Calculated properties

RuNiFeTa in Pmmm by r2SCAN meta-GGA → absorption of a small sphere in water (400 to 700 nm) 8.1 μm²/μm³, absorption of a small sphere in water (700 to 1350 nm) 3.2 μm²/μm³
CaAg2Cs3Cl9 in P-3m1 by r2SCAN+rVV10 → absorption of a small sphere in water (400 to 700 nm) 7.3 μm²/μm³, absorption of a small sphere in water (700 to 1350 nm) 22 μm²/μm³